When the trigonal As1 Bi1 Hg1(11-20) surface (P3m1) (8.2 Å thick) is calculated with DFT (PBEsol), the surface energy is 0.4 J m⁻².
We ran PET-MAD-S 1.6 (machine-learned potential) on Ti3Nb3GeSi2 (P-62m) and found that its VRH shear modulus G is 87.06 GPa, its Young's modulus (Voigt–Reuss–Hill average) is 221.7 GPa, its C<sub>11</sub> is 281.1 GPa, its C<sub>12</sub> is 99.02 GPa, its C<sub>13</sub> is 117.4 GPa and its C<sub>33</sub> is 239.8 GPa.
When the tetragonal Ag1 As1 Na2 S4(100) surface (I-4) (10.5 Å thick) is calculated with TASK, the VBM depth below vacuum is 5.8 eV.
When AgGaSeSO8 (Cm) is calculated with r2SCAN meta-GGA, the volumetric mass density is 4.504 g cm⁻³, the average nearest-neighbor distance is 1.661 angstrom, the lattice constant a is 8.009 angstrom, the b is 5.288 angstrom, the lattice parameter c is 7.258 angstrom and the mean nearest-neighbour (NN) distance of selenium for a coordination number of 4 is 1.653 angstrom.
When orthorhombic Mg4 O2 S3 Se1 Te2 Zn4 (Pmm2) is calculated with MS0, the average DOS within approximately ±0.4 eV of the Fermi level is 0.071 states/eV per atom.
We ran DFT (PBEsol) on Cr2CoGe (F-43m) (remark: doubtful) and found that its magnetization M is 0.3 μB per atom.
We ran r2SCAN+rVV10 on lithium on the chromium site in B1 chromium mononitride (on 1 of 16 sublattice sites) (remark: not the ground state) and found that its average DOS within approximately ±0.4 eV of the Fermi level is 0.492 states/eV per atom, its DOS spin polarization near E<sub>F</sub> is 83.93 %, its net μ<sub>spin</sub> per cell is 41.86 Bohr magnetons and its maximum local spin moment is 2.523 Bohr magnetons.
When Cr substituting for Mo (site 4 of 5) in W3Mo5 (Pmm2) (20% Cr) is calculated with r2SCAN meta-GGA, the average DOS within approximately ±0.4 eV of the Fermi level is 0.543 states/eV per atom.
When a neutral vacancy on the tantalum sublattice (13-fold site) in a sheet of Se1 Ta2 (supercell of 54 atoms, under selenium-rich conditions) is calculated with DFT (PBEsol), the formation energy is 0.1 eV.
When tetragonal Al1 Hf9 In2 (P4/mmm) is calculated with r2SCAN meta-GGA, the average DOS within approximately ±0.4 eV of the Fermi level is 0.789 states/eV per atom.
We ran DFT (PBEsol) on the (010) surface of Co2V2O7 (C2/m) (8.5 Å film) and found that its magnetization M is 0.5 μB per atom.
When tetragonal Hf4 N4 O1 (I4/m) is calculated with DFT (PBEsol), the V/N is 12 Å³ per atom.